Calculated properties

Si₂₇C₁₈O₄₅H₅₄ model of porous organosilicate glass (SiCOH) with two methyls for every three silicon atoms, one He atom, lowest-energy site in one cell, centered 2.78 Å from the nearest atom of the pristine glass, shortest contact He–H 2.80 Å by r²SCAN+rVV10 (remark: not checked against measurements; the glass is a bond-switching model) => incorporation energy E_inc (free-gas reference, negative means bound) -0.02 eV, solution-energy zero-point correction ΔE_ZPE 0.01 eV
interstitial Tl impurity in hydrogenated silicon nitride dielectric (amorphous SiN:H, [H] = 20 at.%), +2 charge state, Fermi level at the middle of the gap, averaged over supercells using the most stable site in each by PBEsol on r²SCAN geometries (remark: not checked against measurements; the glass is a bond-switching model; charge or spin leaves the guest in some cells; the guest binds to a flaw of the glass in some cells) => solution energy relative to bulk Tl 3.09 eV, solution energy relative to an isolated Tl atom 0.70 eV
interstitial Sb impurity in hydrogenated silicon nitride dielectric (amorphous SiN:H, [H] = 20 at.%), +2 charge state, Fermi level at the middle of the gap, averaged over supercells using the most stable site in each by r²SCAN+rVV10 on r²SCAN geometries (remark: not checked against measurements; the glass is a bond-switching model; the guest binds to a flaw of the glass in some cells) => solution energy relative to bulk Sb 3.70 eV, solution energy relative to an isolated Sb atom 0.91 eV
NiSi (space group Pnma), Ru on Si's site by optB86b-vdW on r²SCAN geometries (remark: not checked against measurements) => E_sol(Ru), μ_Ru = E_bulk(Ru), μ_Si = E_bulk(Si) 2.46 eV
AlRu (space group Pm-3m), H bound to the Al vacancy, 1 Ru and 1 Al around H, a single Ru shifted from its regular site to one normally occupied by Al, counting the energy to form the vacancy, H₂ gas as the H source, removed Al placed in a pure Al reservoir by RPBE on rescaled r²SCAN geometries (remark: not checked against measurements) => solution energy E_sol excluding zero-point energy 3.50 eV, solution energy E_sol with r²SCAN ZPE 3.56 eV
NbC (space group Fm-3m), H trapped at a vacancy of C, H next to 6 Nb, including the vacancy's formation, H taken from H2 gas, removed C referred to the pure element by r²SCAN+rVV10 on rescaled r²SCAN geometries (remark: not checked against measurements; the defect's cell may have distorted, which slightly raises its energy) => solution energy E_sol excluding zero-point energy 0.14 eV, solution energy E_sol with r²SCAN ZPE 0.12 eV
Ta₅N₆ (space group P6₃/mcm), Cu substituting for N by optB86b-vdW on r²SCAN geometries (remark: not checked against measurements) => heat of solution of copper (references: bulk Cu, N₂) 3.68 eV
WC (space group P-6m2), Mn substituting for W, Δμi ≤ 0 and vacancy E_f ≥ 0 as the only bounds on the rich limits, no limits from other compounds by RPBE on r²SCAN geometries (remark: not checked against measurements) => Mn impurity formation energy in the W-rich limit, referenced to bulk Mn 1.10 eV, Mn impurity formation energy in the C-rich limit, referenced to bulk Mn 0.70 eV
compacted amorphous SiO₂, one He atom, lowest-energy site in one cell, centered 2.76 Å from the nearest atom of the pristine glass, shortest contact He–O 2.78 Å by rev-vdW-DF2 on r²SCAN+rVV10 geometries (remark: not checked against measurements; the glass is a bond-switching model) => incorporation energy E_inc (free-gas reference, negative means bound) -0.02 eV
potassium interstitial in amorphous Si₃N₄, +1 charge state, Fermi level at the middle of the gap, averaged over supercells using the most stable site in each by PBEsol on r²SCAN geometries (remark: not checked against measurements; a learned potential made the glass; the guest binds to a flaw of the glass in some cells; the glass settled further in some cells) => solution energy relative to bulk K -0.63 eV, solution energy relative to an isolated K atom -1.56 eV
Al₂O₃ in non-crystalline form, one N2 molecule, lowest-energy site in one cell, centered 2.16 Å from the nearest atom of the pristine glass, shortest contact N–O 2.36 Å by rev-vdW-DF2 on r²SCAN+rVV10 geometries (remark: not checked against measurements; a learned potential made the glass; for the intact gas, which may also react with the glass) => incorporation energy E_inc (free-gas reference, negative means bound) 1.00 eV
one extra La atom in organosilicate glass (SiCOH) with a 1:1 methyl:Si ratio, +2 charge state, Fermi level at the middle of the gap, averaged over supercells using the most stable site in each by r²SCAN+rVV10 on r²SCAN geometries (remark: not checked against measurements; the glass is a bond-switching model) => solution energy relative to bulk La 0.74 eV, solution energy relative to an isolated La atom -3.48 eV
a-SiBCN containing 8 at.% H (Si₂₈B₂₄N₅₄C₈H₁₀ cell), one CO molecule, lowest-energy site in one cell, centered 3.14 Å from the nearest atom of the pristine glass, shortest contact O–H 2.79 Å by r²SCAN on r²SCAN+rVV10 geometries (remark: not checked against measurements; the glass is a bond-switching model; for the intact gas, which may also react with the glass) => incorporation energy E_inc (free-gas reference, negative means bound) -0.17 eV
Ta₂C (space group P-3m1), Ag substituting for C by RPBE on r²SCAN geometries (remark: not checked against measurements) => Ag impurity formation energy, referenced to bulk Ag and diamond 8.82 eV
RuSi (space group Pm-3m), O bound to the Si vacancy, O coordination: 1 Si, incl. E_f(V_Si) vs. elemental Si, O source: O₂ gas by PBEsol on rescaled r²SCAN geometries (remark: not checked against measurements) => solution energy E_sol excluding zero-point energy 1.54 eV, solution energy E_sol with r²SCAN ZPE 1.58 eV
copper interstitial in amorphous Zn₂SiO₄, -1 charge state, Fermi level at the middle of the gap, averaged over supercells using the most stable site in each by PBEsol on r²SCAN geometries (remark: not checked against measurements; a learned potential made the glass) => solution energy relative to bulk Cu 2.55 eV, solution energy relative to an isolated Cu atom -1.53 eV
AlNi (space group Pm-3m), Si substituting for Al, Δμi ≤ 0 and vacancy E_f ≥ 0 as the only bounds on the rich limits, no limits from other compounds by RPBE on r²SCAN geometries (remark: not checked against measurements) => Si impurity formation energy in the Ni-rich limit, referenced to bulk Si -0.90 eV, Si impurity formation energy in the Al-rich limit, referenced to bulk Si 0.14 eV
amorphous Si3N4, one He atom, at one cell's lowest site, centred 2.45 Å from the nearest atom of the undisturbed glass, closest contact He to N 2.49 Å by r²SCAN on r²SCAN+rVV10 geometries (remark: not checked against measurements; a learned potential made the glass) => incorporation energy E_inc (free-gas reference, negative means bound) 0.25 eV
added ruthenium atom in amorphous silicon oxycarbide with 9% C and no H, +1 charge state, Fermi level at the middle of the gap, averaged over supercells using the most stable site in each by DD-PBE0 on r²SCAN geometries (remark: not checked against measurements; the glass is a bond-switching model; this method may prefer other sites) => solution energy relative to an isolated Ru atom -1.28 eV
amorphous Si4O5N2, one CO molecule, at one cell's lowest site, centred 2.68 Å from the nearest atom of the undisturbed glass, closest contact C to O 2.64 Å by rev-vdW-DF2 on r²SCAN+rVV10 geometries (remark: not checked against measurements; a learned potential made the glass; for the intact gas, which may also react with the glass) => incorporation energy E_inc (free-gas reference, negative means bound) -0.07 eV
Al₃Ru₂ (space group I4/mmm), Cl bound to the Al vacancy, energetically preferred Al site, Cl adjacent to 4 Ru and 5 Al, includes forming the vacancy, chlorine uptake from HCl giving off H₂, removed atom going to pure aluminum by RPBE on rescaled r²SCAN geometries (remark: not checked against measurements) => solution energy E_sol excluding zero-point energy 3.96 eV, solution energy E_sol with r²SCAN ZPE 3.97 eV
TiSi₂ (space group Fddd), Cl bound to the Ti vacancy, Cl with 4 Ti and 6 Si neighbors, one Si leaving its site to form the antisite Si_Ti, incl. vacancy formation, μ_Cl from Cl₂(g), μ_Ti from pure Ti by DFT-r2SCAN (remark: not checked against measurements) => solution energy E_sol excluding zero-point energy 4.94 eV, solution energy E_sol including zero-point energy 4.96 eV
Ni₂Si (space group Pnma), O bound to the Ni vacancy, energetically preferred Ni site, O adjacent to 2 Si and 2 Ni, includes forming the vacancy, oxygen uptake from H₂O giving off H₂, removed atom going to pure nickel by PBEsol on rescaled r²SCAN geometries (remark: not checked against measurements) => solution energy E_sol excluding zero-point energy 3.00 eV, solution energy E_sol with r²SCAN ZPE 2.77 eV
ZrN (space group Fm-3m), Ta on Zr's site, rich limits set by the pure elements or spontaneous vacancies, ignoring other compounds by RPBE on r²SCAN geometries (remark: not checked against measurements) => Ta impurity formation energy in the Zr-rich limit, referenced to bulk Ta 1.28 eV, Ta impurity formation energy in the N-rich limit, referenced to bulk Ta -0.69 eV